DFT results

[r²SCAN] tetragonal ordered Sr₀.₅Ca₀.₅PbO₃ (P4/mmm), in the unit cell of SrCaZr₂O₆: density of states within about 0.2 eV of the Fermi energy = 0.022 states/eV per atom
[PBE+D3(BJ)] monoclinic Ta₂NbSe₂Te₄ (Cm), uniaxially strained by +0.75% along [001]: density of states within about 0.2 eV of the Fermi energy = 0.339 states/eV per atom, strain-induced change in total energy = 0.164 meV per atom, uniaxial stress (tension positive) = 0.459 GPa